1. Sc diffusion in bulk hcp Ru: GGA-PBEsol (remark: the same calculation in r2SCAN missed its lab check) energy of substitutional Sc above the most favourable Sc configuration there 0.00 eV, relative energy of the substitutional Sc–vacancy pair on Ru sites, referenced to the most stable Sc state there 2.67 eV